HfZrO4 (space group Pc), F on O's site next to Ti on Hf's site, polar orthorhombic phase, Hf and Zr in alternate (001) planes, charge +2, spin 1/2, on the O site with 1 Hf and 2 Zr at a mean 2.11 Å, about C1 symmetry, nucleus: F with 2 Zr at 2.11 to 2.24 Å and 1 Ti at 2.44 Å, part of the defect, 2.75 Å from the atom with the most spin
functional: HSE06 hybrid DFT
remark: in a test radical the isotropic part was over 25% off the all-electron value
smallest-magnitude principal value of the ¹⁹F hyperfine tensor: -6.98 MHz
¹⁹F principal hyperfine coupling constant (intermediate in magnitude): -10.7 MHz
principal value of A(¹⁹F) with the largest magnitude: -11.9 MHz
core-polarisation correction to a_iso(¹⁹F): 0.69 MHz

α-Al₂O₃ (space group R3̄c, No. 167), Ca atom occupying an Al lattice site complexed with a F atom occupying an O lattice site, charge -1, spin 1/2, about C1 symmetry, nucleus: F with 1 Al at 1.72 Å and 1 Ca at 2.09 Å, part of the defect, 2.66 Å from the atom with the most spin
functional: HSE06 hybrid DFT
remark: this charge is never the stable one; in a test radical the isotropic part was over 25% off the all-electron value
smallest-magnitude principal value of the ¹⁹F hyperfine tensor: 834 MHz
¹⁹F principal hyperfine coupling constant (intermediate in magnitude): 849 MHz
principal value of A(¹⁹F) with the largest magnitude: 1207 MHz
core-polarisation correction to a_iso(¹⁹F): -64.4 MHz